{"formula": "LuCl2", "sg": "#194", "xc": "r²SCAN+D4", "largest atomic magnetic moment [μ_B]": 0.28, "magnetization [T]": 0.00, "energy by which FM order is favored over the best competing order [meV per magnetic atom]": -10}
{"formula": "Bi29In31O (001) surface", "sg": "#8", "xc": "RPBE", "DFT (RPBE) adsorption energy for H* [eV]": -0.38, "ΔE_ads(OH) at the RPBE level [eV]": 0.07, "ΔE(*H) − ΔE(*OH) (GGA-RPBE) [eV]": -0.45}
{"formula": "reidite-type HfSiO4", "xc": "HSEsol", "magnetic moment per atom [μB per atom]": 0.0}
{"formula": "ordered Mg0.5Zn0.5O", "sg": "#33", "xc": "r²SCAN+rVV10", "splitting between the lowest and next conduction bands at the conduction band minimum [eV]": 4.21, "minimum VB1–VB2 splitting over states near the VBM [eV]": 0.00, "hole effective mass in the lightest direction [m_0]": 3.47, "maximum eigenvalue of the hole effective-mass tensor [m_0]": 4.57, "abs(Ev↑ − Ev↓) [eV]": 0.00, "vertical energy spacing from the valence band edge to the next band below [eV]": 0.02}
{"formula": "AlWC2", "sg": "#194", "xc": "r2SCAN", "formation energy per atom [eV/atom]": 0.1}
{"formula": "MoScO3 (010) surface", "sg": "#62", "xc": "r2SCAN", "remark": "perhaps lowered by a distortion", "surface energy γ [J/m²]": 1.5}
{"formula": "ZnSnBiSb", "sg": "R3m", "xc": "r²SCAN+rVV10", "modulus of rigidity [GPa]": 19, "Young's modulus E [GPa]": 49}
{"formula": "Ti2Zr3Si3", "sg": "#62", "xc": "r2SCAN", "K0 [GPa]": 133}
{"formula": "Be2Sn3Se3S3Cl4", "sg": "P-1", "xc": "r2SCAN", "formation energy per atom [eV/atom]": -0.9}
{"formula": "Co3LaKGe3", "sg": "#129", "xc": "r²SCAN+rVV10", "Wulff-shape surface energy Σγ_hkl A_hkl/ΣA_hkl [J/m²]": 0.33, "percentage of total facet area from the dominant form in the equilibrium morphology [%]": 82, "particle flatness (Wulff model)": 8.73, "elongation of the equilibrium morphology": 1, "Wulff shape sphericity Ψ": 0.47}
{"formula": "Na3Li3Cr2F12", "sg": "Ia-3d", "xc": "r²SCAN+U", "modulus of rigidity [GPa]": 26, "Young's modulus E [GPa]": 67}
{"formula": "DyOF", "sg": "#216", "xc": "r2SCAN", "cell volume per atom [Å³ per atom]": 13}